Computed values

We ran DFT-PBEsol on the Σ3 (774)/(558)[1-10] asymmetric tilt grain boundary in bcc Ta (remark: the same calculation in r2SCAN missed its lab check; may depend on the cell's size) and found that its grain boundary energy is 1.374 J/m².

We ran ωB97M-V/SMD//B3LYP-D4 on the aqueous cleavage of the In-O bond of In(OH)2(H2O)-OGa(OH)2(H2O) (a cluster model of an oxide of In, Ga, Zn or Sn, such as IGZO or ITO) by HF with H3O⁺ (alternative to the lowest reaction path found, bond from metal to entering group formed first, 3 extra explicit waters, c(etchant) = 1 mol/L, etchant fragments already together) (remark: this method missed its lab check; the metal has fewer neighbors than in many solids, so may react far more easily than its film; the metal may hold too few waters; ωB97M-V's barriers on metals are below measured ones; forms with a further bridge, which can be much lower, were left out) and found that its Gibbs energy barrier at 25 °C (largest rise from the reactants or any minimum reached first) is 63.0 kJ/mol.

We ran PBE0-D3(BJ)/SMD//B3LYP-D4 on the aqueous cleavage of the Si-O bond of Si(OH)2F-OSiH3 (a cluster model of SiO2) by H3PO4 with H3O⁺ (3 further explicit waters, etchant at 1 mol/L, its parts already together, associative path) (remark: this method missed its lab check; the change with temperature is unreliable) and found that its log10 of the Eyring rate per bond in s⁻¹ (80 °C, 1 mol/L of preassociated etchant) is 2.2 and its log10 of the Eyring rate per bond in s⁻¹ (160 °C, 1 mol/L of preassociated etchant) is 2.1.

We ran rev-vdW-DF2 on the reaction Ti(N(CH3)2)2* + H* → Ti(N(CH3)2)* + HN(CH3)2* on Si-terminated C49-TiSi2(021) (axes a < c < b) (remark: the saddle is only one stage's, and another may be higher; DFT didn't follow the whole path) and found that its Ti-N distance in the transition state (breaking bond) is 2.04 Å, its N-H distance in the transition state (forming bond) is 1.69 Å, its magnitude of the transition state's imaginary frequency (rigid slab) is 670 cm-1, its net Bader charge on the adsorbate in the transition state is 0.43 e and its zero-point correction to the forward barrier is -0.12 eV.

When the V_O defect in ferroelectric orthorhombic hafnia (on O bonded to 4 Hf at 2.18 Å on average, magnetization 1 μB per cell at charge +1 and 0 μB per cell at charge 0, not the lowest-energy form at charge +1) is calculated with r2SCAN + one-dimensional multiphonon theory with HSE06 coupling (remark: other routes probably dominate; depends on where the coupling is taken; such values missed their lab check badly, and real capture can be far faster), the direct multiphonon capture cross-section at 300 K (electron capture at charge +1) is 3.7e-16 cm².

When EtOH adsorbed on amorphous Si3N4 with 4.3 NH2 and 4.3 NH per nm² (molecular adsorption, coverage 0.86 nm⁻²) is calculated with r2SCAN+rVV10 (remark: one small patch, and a learned potential made the glass; the surface is metastable, as it has a lower form), the shortest hydrogen bond (O-H···N, from the adsorbate's H to the acceptor) is 1.92 Å and the largest change in O-H bond length on adsorption is 0.027 Å.

We ran ωB97M-V//ωB97X-D3(BJ) on the product complex of the gas-phase abstraction RuF5 + SiH3 → RuF4 + SiH3F (quintet) (remark: not checked against measurements) and found that its enthalpy at 298 K relative to the separated reactants is -442.0 kJ/mol.

We ran DFT (r2SCAN) on an O atom (bonded to 2 Ga and 2 Zn; to 2 Ga and 1 Zn without the defect; 3.42 Å from the defect) at an O vacancy holding one H (charge +1; as H on metal; the missing O was bonded to 3 Ga; nearest metals Ga at 1.9 Å, Ga at 2.4 Å, Ga at 2.6 Å, Ga at 3.0 Å and Zn at 3.3 Å) in amorphous GaZnO_x (Ga/Zn = 2/1) (remark: not checked against measurements; a learned potential made the glass; includes a lasting rearrangement of the glass; without the cell's charged background, about 0.2 eV higher per unit of positive charge; with the core hole its sign may differ) and found that its initial-state O 1s binding-energy shift (relative to its element's mean in the defect-free film) is 0.54 eV and its initial-state O 1s binding-energy shift (relative to the same atom without the defect) is 0.33 eV.

When a two-atom system of uncharged Fe and In in free space (unrestricted formalism, lowest electronic state obtained) is calculated with scalar-relativistic r2SCAN (remark: spin-contaminated, so the true ground state's may differ), the net number of unpaired spins (1.6 Å apart) is 3, the net number of unpaired spins (1.8 Å apart) is 3, the net number of unpaired spins (2.2 Å apart) is 3 and the net number of unpaired spins (2.4 Å apart) is 3.

When the fragmentation of cyclo[C(CH2CH3)(SiH)CHCHCHCH] into ethylcyclopentadienyl and SiH (all species adsorbed) on the (011) plane of IrSi (Si termination, axes ordered b < a < c) is calculated with optB88-vdW//rev-vdW-DF2 (remark: not checked against measurements), the reaction energy (each species adsorbed separately) is 0.13 eV.

When the Mo_Ge defect in diamond-cubic germanium (Fd-3m) is calculated with DFT (r2SCAN), the Bader charge of the Mo atom (defect charge 0) is 0.55 e.

We ran HSE06 on r2SCAN geometries on beta-Ga2O3 (C2/m) containing 1.6×10²¹ cerium atoms per cubic centimeter in place of 4.17% of its gallium atoms (periodically repeated neutral dopants, site with 6 O neighbors and point symmetry m, r2SCAN lattice constants of the pristine host, no SOC) (remark: not checked against measurements) and found that its calculated band gap of the undoped host is 4.149 eV.

We ran binary-encounter-Bethe (BEB) theory on Hartree-Fock orbitals with an ωB97M-V threshold on gaseous Fe(PF3)2 (name: bis(trifluorophosphine)iron) (remark: not checked against measurements; Hartree-Fock's electronic state may differ from DFT's) and found that its total electron-impact ionization cross section at 50 eV is 10.8 Å², its total electron-impact ionization cross section at 70 eV is 12.6 Å², its total electron-impact ionization cross section at 100 eV is 13.4 Å², its total electron-impact ionization cross section at 200 eV is 12.2 Å², its total electron-impact ionization cross section at 500 eV is 8.14 Å² and its total electron-impact ionization cross section at 1000 eV is 5.21 Å².

We ran DFT (r2SCAN) on Gd,Ti-codoped t-ZrO2 (P42/nmc) with 6.25% Gd and 3.12% Ti on the cation sublattice and 1.56% of O sites vacant for charge compensation (cell and ions relaxed to zero stress, single Zr29Gd2TiO63 SQS cell) (remark: not checked against measurements) and found that its shortest edge of the pseudocubic cell is 5.115 Å, its middle edge of the pseudocubic cell is 5.115 Å and its longest edge of the pseudocubic cell is 5.203 Å.

When an N atom (bonded to 2 C and Si, and to Zr of the surface; one of 2 alike) of intact adsorbed SiMe2(NMe2)2 on hydroxylated (-111) surface of monoclinic ZrO2 with 4.5 bridging OH groups per nm² (surface coverage 0.75 nm⁻²) is calculated with r2SCAN ΔSCF on r2SCAN+rVV10 geometries (remark: not checked against measurements; a bond of the surface opens), the core-level N 1s binding-energy shift (relative to N bonded to 2 C and Si in gaseous SiMe2(NMe2)2) is 0.22 eV, the initial-state part of the N 1s shift (relative to N bonded to 2 C and Si in gaseous SiMe2(NMe2)2) is 1.56 eV and the final-state (screening) part of the N 1s shift (relative to N bonded to 2 C and Si in gaseous SiMe2(NMe2)2) is -1.34 eV.

When zirconium monosilicide (Cmcm) (0.2 at% Si above stoichiometry) is calculated with PBEsol + transition-state theory with r2SCAN vibrations (remark: the same calculation in r2SCAN missed its lab check on diffusion in compounds; a lower path may exist), the Arrhenius activation energy at 300 °C of the net-transport (not tracer) diffusivity of Si (along b) is 4.07 eV, the log10 of the net-transport (not tracer) diffusivity of Si in cm²/s at 100 °C (along b) is -60.2, the log10 of the net-transport (not tracer) diffusivity of Si in cm²/s at 300 °C (along b) is -41.0 and the log10 of the net-transport (not tracer) diffusivity of Si in cm²/s at 400 °C (along b) is -35.7.